{"compound": "SrCo2Sb2", "space_group": "I4/mmm, No. 139", "system": "(1 0 0) facet, film 8.6 angstroms in thickness", "method": "r2SCAN", "nearest-neighbor distance averaged over all atoms [angstrom]": 2.632, "separation of the film's two opposite outermost atomic planes [angstrom]": 7.930, "shortest interatomic distance [angstrom]": 2.491}
{"compound": "Mg3TiRh4", "space_group": "R-3m", "system": "(11-20) surface, 8.7 Å film", "method": "r2SCAN", "nearest-neighbor distance averaged over all atoms [angstrom]": 2.563, "separation of the film's two opposite outermost atomic planes [angstrom]": 6.950, "shortest interatomic distance [angstrom]": 2.493}
{"compound": "La2PdNiSb2", "space_group": "P-6m2, No. 187", "system": "(11-20) facet, film 4.5 angstroms in thickness", "method": "r2SCAN", "nearest-neighbor distance averaged over all atoms [angstrom]": 2.638, "separation of the film's two opposite outermost atomic planes [angstrom]": 2.950, "shortest interatomic distance [angstrom]": 2.523}
{"compound": "TiPtCuAl", "space_group": "F-43m, No. 216", "system": "(1 1 0) facet, film 4.3 angstroms in thickness", "method": "r2SCAN", "nearest-neighbor distance averaged over all atoms [angstrom]": 2.525, "separation of the film's two opposite outermost atomic planes [angstrom]": 2.237, "shortest interatomic distance [angstrom]": 2.516}
{"compound": "HfPt2Si2", "space_group": "I4/mmm", "system": "(100) surface, 3.9 Å film", "method": "r2SCAN", "nearest-neighbor distance averaged over all atoms [angstrom]": 2.440, "separation of the film's two opposite outermost atomic planes [angstrom]": 2.359, "shortest interatomic distance [angstrom]": 2.360}
{"compound": "HfSSe", "space_group": "P21/m, No. 11", "system": "sheet, layer count 2", "method": "r2SCAN+D3(BJ)", "nearest-neighbor distance averaged over all atoms [angstrom]": 2.569, "separation of the outermost nuclei along the surface normal [angstrom]": 9.353, "average layer-to-layer distance [angstrom]": 6.094}
{"compound": "Pt2NiIn4", "space_group": "R-3m, No. 166", "system": "(10-11) facet, film 10.9 angstroms in thickness", "method": "r2SCAN", "nearest-neighbor distance averaged over all atoms [angstrom]": 2.629, "separation of the film's two opposite outermost atomic planes [angstrom]": 9.160, "shortest interatomic distance [angstrom]": 2.533}
{"compound": "Ir3Si", "system": "(101) film, roughly 11 Å in thickness, outermost Ir sites occupied by Ru", "method": "PBEsol", "nearest-neighbor distance averaged over all atoms [angstrom]": 2.438, "separation of the outermost nuclei along the surface normal [angstrom]": 9.011, "distance from a substituent to the closest unsubstituted atom of the slab [angstrom]": 2.409}
{"compound": "Heusler Rh2CuSn", "space_group": "Fm-3m, No. 225", "system": "(1 1 0) facet, film 8.7 angstroms in thickness", "method": "r2SCAN", "nearest-neighbor distance averaged over all atoms [angstrom]": 2.627, "separation of the film's two opposite outermost atomic planes [angstrom]": 6.748, "shortest interatomic distance [angstrom]": 2.599}
{"compound": "Rb2PdSSe", "space_group": "Imm2, No. 44", "system": "(1 0 0) facet, film 5.6 angstroms in thickness", "method": "r2SCAN", "nearest-neighbor distance averaged over all atoms [angstrom]": 2.741, "separation of the film's two opposite outermost atomic planes [angstrom]": 4.281, "shortest interatomic distance [angstrom]": 2.289}
{"compound": "Ca2Au2PSb", "space_group": "P3m1", "system": "(11-20) surface, 6.7 Å film", "method": "PBEsol", "nearest-neighbor distance averaged over all atoms [angstrom]": 2.655, "separation of the film's two opposite outermost atomic planes [angstrom]": 5.534, "shortest interatomic distance [angstrom]": 2.362}
{"compound": "GaBAs2", "space_group": "P3m1, No. 156", "system": "(11-20) facet, film 3.7 angstroms in thickness", "method": "HSE06", "nearest-neighbor distance averaged over all atoms [angstrom]": 2.084, "separation of the film's two opposite outermost atomic planes [angstrom]": 2.600, "shortest interatomic distance [angstrom]": 1.975}
{"compound": "InS", "space_group": "R-3m", "system": "sheet, 1 layer", "method": "HSE06+D3", "nearest-neighbor distance averaged over all atoms [angstrom]": 2.518, "separation of the outermost nuclei along the surface normal [angstrom]": 5.111, "cell parameter a [angstrom]": 3.873}
{"compound": "MoZn3", "space_group": "Pm-3m, No. 221", "system": "(1 1 1) facet, film 8.8 angstroms in thickness", "method": "r2SCAN", "nearest-neighbor distance averaged over all atoms [angstrom]": 2.617, "separation of the film's two opposite outermost atomic planes [angstrom]": 6.870, "shortest interatomic distance [angstrom]": 2.577}
{"compound": "AgCuAl2Se4", "space_group": "I-42m, No. 121", "system": "(1 0 0) facet, film 8.4 angstroms in thickness", "method": "r2SCAN", "nearest-neighbor distance averaged over all atoms [angstrom]": 2.357, "separation of the film's two opposite outermost atomic planes [angstrom]": 8.802, "shortest interatomic distance [angstrom]": 2.208}
{"compound": "Co5BSi2", "space_group": "I4/mcm, No. 140", "system": "(1 0 1) facet, film 9.6 angstroms in thickness", "method": "r2SCAN", "nearest-neighbor distance averaged over all atoms [angstrom]": 2.142, "separation of the film's two opposite outermost atomic planes [angstrom]": 8.561, "shortest interatomic distance [angstrom]": 1.947}
{"compound": "BiSbTe3", "space_group": "Pmn21, No. 31", "system": "sheet, thickness 1 layer", "method": "r2SCAN+D3(BJ)", "nearest-neighbor distance averaged over all atoms [angstrom]": 2.934, "separation of the outermost nuclei along the surface normal [angstrom]": 6.609, "cell parameter a [angstrom]": 4.308, "b-axis length [angstrom]": 10.71}
{"compound": "CeFe2P2", "space_group": "I4/mmm, No. 139", "system": "(1 0 0) facet, film 3.8 angstroms in thickness", "method": "r2SCAN", "nearest-neighbor distance averaged over all atoms [angstrom]": 2.099, "separation of the film's two opposite outermost atomic planes [angstrom]": 3.017, "shortest interatomic distance [angstrom]": 2.085}
{"compound": "NbW8", "system": "(100) film, about 10 Å thick, with Ta for the outermost W", "method": "PBEsol", "nearest-neighbor distance averaged over all atoms [angstrom]": 2.693, "separation of the outermost nuclei along the surface normal [angstrom]": 8.013, "distance from a substituent to the closest unsubstituted atom of the slab [angstrom]": 2.638}
{"compound": "Y2Au", "space_group": "Pnma", "system": "(010) surface, 14.7 Å film", "method": "r2SCAN", "nearest-neighbor distance averaged over all atoms [angstrom]": 2.891, "separation of the film's two opposite outermost atomic planes [angstrom]": 12.55, "shortest interatomic distance [angstrom]": 2.847}
{"compound": "Cu2VS4", "space_group": "P-42m, No. 111", "system": "sheet, thickness 1 layer", "method": "r2SCAN+D3(BJ)", "nearest-neighbor distance averaged over all atoms [angstrom]": 2.195, "separation of the outermost nuclei along the surface normal [angstrom]": 2.495, "cell parameter a [angstrom]": 5.351}
{"compound": "Cs2MgBr4", "space_group": "I4/mmm, No. 139", "system": "(1 0 0) facet, film 8.0 angstroms in thickness", "method": "HSE06", "nearest-neighbor distance averaged over all atoms [angstrom]": 2.940, "separation of the film's two opposite outermost atomic planes [angstrom]": 5.812, "shortest interatomic distance [angstrom]": 2.600}
{"compound": "TiIrAu", "system": "(100) film, approximately 13 Å thick, indexed in the ordered unit cell, with Ag on the outermost Au sites", "method": "PBEsol", "nearest-neighbor distance averaged over all atoms [angstrom]": 2.638, "separation of the outermost nuclei along the surface normal [angstrom]": 11.74, "distance from a substituent to the closest unsubstituted atom of the slab [angstrom]": 2.787}
{"compound": "La2SnSe", "system": "(010) film, approximately 12 Å thick, indexed in the ordered unit cell, with Y on the outermost La sites", "method": "PBEsol", "nearest-neighbor distance averaged over all atoms [angstrom]": 3.009, "separation of the outermost nuclei along the surface normal [angstrom]": 9.251, "distance from a substituent to the closest unsubstituted atom of the slab [angstrom]": 3.022}